First-principles data

Formula  Symmetry  System  Method  Result  observed
Au3ScCl6  C2/m, #12  -  r2SCAN+rVV10  crystal density 5.93 g/cc; energy relative to competing phases 57 meV atom⁻¹; cohesive energy 3.49 eV atom⁻¹  -
barium imide  Pnma, #62  -  DFT (r2SCAN)  crystal density 4.75 g/cc; energy relative to competing phases -77 meV atom⁻¹; cohesive energy 3.79 eV atom⁻¹  -
rock salt europium monoselenide  -  -  DFT (r2SCAN)  crystal density 6.68 g/cc; energy relative to competing phases -545 meV atom⁻¹; cohesive energy 4.69 eV atom⁻¹; D(E_F) 0.24 per eV per atom  density 6.44 g/cm³ (rock salt), cohesive energy 861.8 kJ/mol (atomisation enthalpy at 298.15 K, weighted average of three measurements, Knudsen effusion mass spectrometry)
Co5NbO8  R-3m, #166  -  DFT (r2SCAN)  crystal density 5.73 g/cc; cohesive energy 5.37 eV atom⁻¹; D(E_F) 0.42 per eV per atom  -
BaPt4Ge4  P42/nmc  no spin  DFT (r2SCAN)  crystal density 11.54 g/cc; cohesive energy 5.09 eV atom⁻¹; D(E_F) 0.41 per eV per atom  -
Ti3N4  I4/mmm  -  DFT (r2SCAN)  crystal density 4.60 g/cc; D(E_F) 0.205 per eV per atom  -
SiICl2  C2/m, #12  -  r2SCAN+D4  crystal density 2.64 g/cc; energy relative to competing phases 39 meV atom⁻¹  -
Mn2O(PO4)  I41/amd, #141  -  DFT (PBE)  crystal density 3.93 g/cc; energy relative to competing phases 10 meV atom⁻¹; cohesive energy 5.21 eV atom⁻¹; D(E_F) 0.20 per eV per atom  -